Within DFT-r2SCAN, (Mg, Ta):ZrO2, antipolar orthorhombic Pbca, Mg/(all cations) = 6.25%, Ta/(all cations) = 12.5% (zero stress, one Zr26Ta4Mg2O64 special quasirandom structure (SQS)) (remark: not checked against measurements) is found to have an energy relative to the polar Pca21 phase of -3.0 meV per formula unit.
Within DFT (LDA), P42/nmc-phase ZrO2 whose cation sites are 6.25% Pr and whose O sites are 1.56% vacant, the vacancies compensating the dopant (zero stress, one Zr30Pr2O63 special quasirandom structure (SQS)) (remark: the same calculation in r2SCAN+rVV10 missed its lab check) is found to have an energy relative to the polar Pca21 phase of -16.9 meV per formula unit.
non-polar orthorhombic (Pbcn) HfO2 with Sc on 6.25% of the cation sites and H on 3.12% of the anion sites (stress-free, one quasi-random Hf30Sc2O62H2 cell) was studied in DFT (LDA) (remark: not checked against measurements), where its energy relative to the polar Pca21 phase equals 137.0 meV per formula unit.
Within DFT-r2SCAN, (Mg, W):ZrO2, antipolar orthorhombic Pbca, Mg/(all cations) = 6.25%, W/(all cations) = 6.25% (zero stress, one Zr28Mg2W2O64 special quasirandom structure (SQS)) (remark: not checked against measurements) is found to have an energy relative to the polar Pca21 phase of -2.7 meV per formula unit.